GGA-PBEsol gives the (010) surface of GaAlAsSb [Pmc2_1, no. 26] (21.6 Å thick layer) a calculated lowest direct bandgap of 0.232 eV.
r2SCAN+SOC gives PbSn4S5 [I4, no. 79] a calculated lowest direct bandgap of 0.216 eV.
GGA-PBEsol gives the (010) surface of Sr2Bi2O2Se3 [C2/m, no. 12] (4.1 Å thick layer) a calculated lowest direct bandgap of 2.294 eV.
DFT-LDA gives the (100) surface of Ca2HfO4 [Pbam, no. 55] (5.7 Å thick layer) a calculated lowest direct bandgap of 1.970 eV.